Computed values

RuNi2Ga [Fm-3m] by PBEsol => electronic density of states near the Fermi level (within about 0.2 eV) 1.489 states/eV per atom, Fermi velocity averaged over the Fermi surface 1.548 10⁵ m/s, spin polarization ratio near the Fermi energy -44.74 %, maximum local spin moment 0.689 Bohr magnetons